Computed values

* gaseous WOBr4, name: tetrabromooxotungsten: B2GP-PLYP-D3(BJ)//ωB97X-D3(BJ) (remark: not checked against measurements) vertical ionization energy 9.89 eV, AIE (cation rearranges) 9.29 eV, vertical EA 3.42 eV, AEA 3.62 eV, anion vertical electron detachment energy (VEDE) 3.69 eV
* gaseous SiH2F, name: fluorosilyl radical: ωB97M-V//ωB97X-D3(BJ) (remark: not checked against measurements) vertical ionization energy 8.96 eV, vertical EA 0.94 eV, anion vertical electron detachment energy (VEDE) 2.04 eV
* gaseous Zn(OtBu), name: (tert-butoxo)zinc: CCSD(T)//ωB97X-D3(BJ) (remark: not checked against measurements) vertical ionization energy 8.11 eV, vertical EA 1.53 eV, AEA 1.71 eV, anion vertical electron detachment energy (VEDE) 2.01 eV
* gaseous ZnClI, name: chloroiodozinc: CCSD(T)//ωB97X-D3(BJ) vertical ionization energy 10.09 eV
* gaseous ZnBr2, name: zinc dibromide: PBE0-D3(BJ)//ωB97X-D3(BJ) vertical ionization energy 10.41 eV
* gaseous Nb(O)H2, name: dihydridooxoniobium: ωB97M-V//ωB97X-D3(BJ) (remark: not checked against measurements) vertical ionization energy 8.41 eV, vertical EA 0.95 eV, AEA 1.53 eV, anion vertical electron detachment energy (VEDE) 1.91 eV
* gaseous Si(OH)2(OEt), name: ethoxodihydroxosilicon: r2SCAN-D4//ωB97X-D3(BJ) (remark: not checked against measurements) vertical ionization energy 7.89 eV, adiabatic ionization potential 6.49 eV, vertical EA 0.43 eV, AEA 1.16 eV, anion vertical electron detachment energy (VEDE) 2.13 eV
* gaseous GaH(NH2)2, name: diamidohydridogallium: B2GP-PLYP-D3(BJ)//ωB97X-D3(BJ) vertical ionization energy 9.09 eV
* gaseous SiF(NMe2)2, name: bis(dimethylamido)fluorosilicon: PBE0-D3(BJ)//ωB97X-D3(BJ) (remark: not checked against measurements) vertical ionization energy 7.32 eV, adiabatic ionization potential 5.94 eV, vertical EA 0.36 eV, AEA 1.19 eV, anion vertical electron detachment energy (VEDE) 1.81 eV
* gaseous FeBr2(CO)4, name: dibromotetracarbonyliron: PBE0-D3(BJ)//ωB97X-D3(BJ) (remark: not checked against measurements) vertical ionization energy 8.76 eV, adiabatic ionization potential 8.62 eV, vertical EA 1.77 eV, AEA 2.49 eV, anion vertical electron detachment energy (VEDE) 3.38 eV
* gaseous AcOnBu, name: butyl acetate: PBE0-D3(BJ)//ωB97X-D3(BJ) vertical ionization energy 10.04 eV
* gaseous AlMe2(tBu), name: (tert-butyl)dimethylaluminium: r2SCAN-D4//ωB97X-D3(BJ) (remark: this method's mean absolute error is over its lab check's limit) vertical ionization energy 8.14 eV